Simulation summary

tetragonal (P42/nmc) HfO2 with Lu on 6.25% of the cation sites and compensating vacancies on 1.56% of the O sites, clamped to the polar phase's (111) plane at -2% biaxial strain, in its own lowest orientation, one quasi-random Hf30Lu2O63 cell | HSE06 on r²SCAN+rVV10 geometries (remark: not checked against measurements; the tetragonal cell is distorted, and is tetragonal only on average) | highest occupied electronic level measured from that of the polar Pca2_1 film, with energies lined up at the anions -0.08 eV | CBM position referenced to the CBM of the polar Pca21 film, using anion alignment 0.97 eV
a single Ta adatom on α-cristobalite SiO2(101) with 2.4 OSiMe3 and 2.4 OH per nm², unreacted with the surface | DFT (PBEsol) (remark: the same calculation in r2SCAN+rVV10 missed its lab check; an atom lies within the surface; rests on an intact structure that is metastable against reacting with the surface) | single-atom adsorption strength relative to the gas-phase atom (higher = more strongly bound) 0.85 eV
amorphous In-Ga-Zn-O (In:Ga:Zn = 5:1:3), O atom (bonded to 2 In and 1 Ga; 3.46 Å from the defect) at an O vacancy with one H 2.4 Å away (charge -1; as H on metal; the missing O was bonded to 2 In, 1 Ga and 1 Zn; the metals nearest to the vacant site are In at 1.5 Å, In at 1.8 Å, Zn at 2.6 Å, Ga at 2.9 Å and Zn at 3.7 Å) | r2SCAN meta-GGA (remark: not checked against measurements; a learned potential made the glass; it may ionize in a larger cell; metals trap two of the electrons, and in HSE06 such forms are almost never as stable as charge +1; without the cell's charged background, about 0.2 eV higher per unit of positive charge; with the core hole its sign may differ) | initial-state chemical shift of the O 1s binding energy from its mean in the defect-free film 0.20 eV | O 1s binding energy shift in the initial-state approximation, relative to the same atom without the defect -0.02 eV
the reaction CH3C(O)2CHC(CH)O* → CH3C(O)2CHC(C)O* + H* on Rh(100) | RPBE//rev-vdW-DF2 | activation energy from the adsorbed reactant 0.71 eV
reaction Ru(dmbd)(CO)3* → Ru(dmbd)(CO)2* + CO* on Al-terminated RuAl(100) precovered with 22.3 Ru per nm², 1.61 nm² cell, dmbd: 2,3-dimethylbutadiene | harmonic transition-state theory on rev-vdW-DF2 (remark: this method missed its lab check on clean surfaces' barriers; an adsorbed state may be short-lived; it may split as it lands; the search may have missed a lower arrangement of the layer; may be too fast, as any rise to the separated fragments isn't counted) | base-10 logarithm of the forward reaction rate constant in s⁻¹ at 200 °C 11.2 | base-10 logarithm of the forward reaction rate constant in s⁻¹ at 300 °C 11.6 | base-10 logarithm of the forward reaction rate constant in s⁻¹ at 400 °C 11.8
amorphous In-Ga oxide (In:Ga = 2:1), Ga atom (bonded to 4 O; 2.40 Å from the defect) at interstitial H (charge -1; as H on metal; nearest metals In at 1.8 Å, In at 2.0 Å, Ga at 2.4 Å, Ga at 3.3 Å and Ga at 3.6 Å) | r2SCAN meta-GGA (remark: not checked against measurements; a learned potential made the glass; usually not the lowest form at this charge; without the cell's charged background, about 0.2 eV higher per unit of positive charge; with the core hole its sign may differ) | initial-state chemical shift of the Ga 1s binding energy from its mean in the defect-free film 0.11 eV | Ga 1s binding energy shift in the initial-state approximation, relative to the same atom without the defect -0.17 eV
a 2-atom Pd cluster on bare Si(100), with buckled dimers (p(2×2)) | r²SCAN+rVV10 (remark: this method missed its lab check; reactions weren't searched for, so a lower one may exist) | energy difference E(surface bonds broken) − E(lowest intact form) 0.06 eV
amorphous In-Ga-Zn oxide (In:Ga:Zn = 1:3:2), O atom (of a hydroxyl; neighbours Ga at 1.83 Å (which has 4 O), Zn at 1.92 Å (4 O); H at 0.981 Å; 0.98 Å from the defect) at interstitial H (charge +1; as a hydroxyl; nearest metals Ga at 2.4 Å, Zn at 2.6 Å, Ga at 2.7 Å, Ga at 2.9 Å and Zn at 3.0 Å) | LAK with a full core hole on r²SCAN geometries (remark: such values missed their lab check; a learned potential made the glass) | O K-edge absorption onset shift relative to the same atom without the defect 2.20 eV | O K-edge XANES centroid shift (same atom, with defect minus without) 1.11 eV
Ni2Si (space group Pnma), K substituting for Si | r2SCAN meta-GGA | QTAIM atomic charge q(K) 0.50 e | local magnetic moment on K 0 μ_B | V_rel 14.6 Å³ | minimum K-Ni distance 2.48 Å | minimum K-Si distance 3.09 Å
amorphous Ga-Zn oxide (Ga:Zn = 1:1), O atom (neighbours Zn at 1.88 Å (which has 4 O), Ga at 1.92 Å (5 O), Zn at 1.95 Å (4 O); 2.62 Å from the defect) at interstitial H (charge -1; as H on metal; nearest metals Ga at 1.5 Å, Zn at 2.8 Å, Zn at 2.9 Å, Ga at 3.1 Å and Ga at 3.2 Å) | LAK on r²SCAN geometries (remark: such values missed their lab check; a learned potential made the glass; usually not the lowest form at this charge) | electric quadrupole coupling constant C_Q of the O-17 nucleus 4.02 MHz | asymmetry parameter η of the electric field gradient tensor 0.03
amorphous In-Ga-Zn oxide (In:Ga:Zn = 3:2:1), Ga atom (with a share of the trapped electrons; neighbours O at 1.88, 1.89 and 1.98 Å; nearest metal Ga at 2.54 Å; 4.27 Å from the defect) at an O vacancy holding one H (charge -1; as H on metal; the missing O was bonded to 2 In and 2 Ga; nearest metals Ga at 1.7 Å, Ga at 1.9 Å, In at 2.9 Å, In at 3.4 Å and In at 3.4 Å) | r2SCAN meta-GGA (remark: a learned potential made the glass; it may ionize in a larger cell; metals trap two of the electrons, and in HSE06 such forms are almost never as stable as charge +1; includes a lasting rearrangement of the glass) | defect-induced increase in the s-electron population of the atom's sphere 0.10
gaseous GeH3(hmds), name: (bis(trimethylsilyl)amino)germane | binary-encounter-Bethe (BEB) theory on G0W0 levels//ωB97X-D3(BJ) (remark: not checked against measurements) | peak position of the electron-impact ionization cross section 68 eV
amorphous SiO2 with one OH group to six Si (modelled as Si36O75H6), reaction Si-OH + H2S → Si-SH + H2O of one molecule with one Si-OH bond, at one 1.61 Å bond picked as typical, with the attacked Si bonded to 4 O, and the leaving O to 1 H and 1 Si at an angle of 117° to the bond | transition-state theory on r²SCAN+rVV10 (remark: not checked against measurements; the glass is a bond-switching model; the highest of 2 saddles; a higher saddle may lie on the way; no tunnelling or back reaction) | log₁₀ A (pre-exponential factor A in s⁻¹, with zero-point correction, 900 °C) 12.0
bilayer of GaSe-type Ga2SSe (S-Ga-Ga-Se from the bottom) on H-MoTe2 in AbA CbbC stacking, sites labeled bottom to top, uppercase for anions and lowercase for cations, strained to the same lattice parameter | HSE06 on r²SCAN+rVV10 geometries (remark: not checked against measurements) | computed band gap E_g 1.33 eV
•C≡Si3 defect near the interface of SiO2 on polar-face 4H-SiC in model 3, 0.7 Å into the 4H-SiC from interface 2, the C face, (000-1), of 4H-SiC against SiO2, total charge +1, reaction: C-H → bare C + H in a nearby bond | HISS + transition-state theory with a kT/h prefactor (remark: one path at one site in one model; the bonds that change differ from those named; the products have a lower arrangement; the same calculation in HSE06 missed its lab check) | common logarithm of the zero-point-corrected back-reaction rate in s⁻¹ at 125 °C 2.8 | common logarithm of the zero-point-corrected back-reaction rate in s⁻¹ at 400 °C 7.2
Si2N2O (amorphous), reaction Si-N + CH3OH → Si-OCH3 + H-N of one molecule with one Si-N bond, a single typical 1.72 Å bond between the attacked Si (bound to 4 N) and the leaving N (bound to 3 Si, angles to the bond 118° and 128°) | PBE0-D3(BJ) on r²SCAN+rVV10 geometries (remark: not checked against measurements; a learned potential made the glass) | energy of the pre-reaction complex relative to the gas-phase molecule and the bare glass 2.48 eV